| compound | space group | system | method | remark | result |
|---|---|---|---|---|---|
| wurtzite AlN | P63mc | C on N's site next to Mg on Al's site, charge 0, spin 1, about Cs symmetry, nucleus: Al with 3 N at 1.86 to 1.90 Å and 1 C at 1.95 Å, 1.95 Å from the atom with the most spin | PBEsol on HSE06 geometries | the ground state is unsure | quadrupole coupling constant C_Q(²⁷Al) 4.04 MHz; ∫(ρ↑ − ρ↓) dV over the atom's Voronoi cell 0.011 electrons |
| α-alumina | No. 167 | Cr at the Al position (Cr(Al)), charge -2, spin 5/2, about C3 symmetry, nucleus: Al with 6 O at 1.80 to 2.10 Å, 2.87 Å from the atom with the most spin, mean of 3 alike | PBEsol on HSE06 geometries | the sign means little, as η is near 1 | quadrupole coupling constant C_Q(²⁷Al) -3.23 MHz |